First-principles data

Task: estimate the DFT (PBEsol) result for C2HfSi (space group P63mc).
Answer: CBM effective mass 0.31 m₀

Q: What does PBE+D3(BJ) give for Mo2S3Se (space group P3m1)?
A: The CBM effective mass is 0.57 m₀.

Q: What does DFT (PBE) give for CLi (space group Immm) (biaxial ε∥ = +1%, (010) plane)?
A: The CBM effective mass is 0.63 m₀.

Task: estimate the DFT (PBEsol) result for Cd3S3Se2Zn2 (space group Cm).
Answer: CBM effective mass 0.10 m₀

Q: What does TPSS give for BaSrTiPbO6 (space group Pmm2) (+1.6% biaxial strain in the (001) plane)?
A: The CBM effective mass is 0.46 m₀.

Q: What does DFT-LDA give for a sheet of LiBiBr4 (+1% biaxial strain in its plane)?
A: The CBM effective mass is 0.39 m₀.

Q: What does DFT-LDA give for monoclinic Ag3O4V (biaxial ε∥ = -2.25%, (001) plane)?
A: The CBM effective mass is 1.23 m₀.

Q: What does DFT (PBE) give for LiNbS3 (space group R3c) (biaxial ε∥ = +1%, (0001) plane) (remark: doubtful: the result may have an error that comes from the set-up or the analysis)?
A: The CBM effective mass is 0.61 m₀.